Computed values

* rutile VO2 (P42/mnm), no spin: DFT-LDA (remark: doubtful: it includes the strain energy of another functional's geometry) energy relative to the ferromagnetically initialized configuration 21.06 meV per V atom
* orthorhombic O5Ta2 (Cmmm, #65): mBJ calculated band-gap energy 3.50 eV [measured: O5Ta2 (phase not stated): band gap 3.9 eV]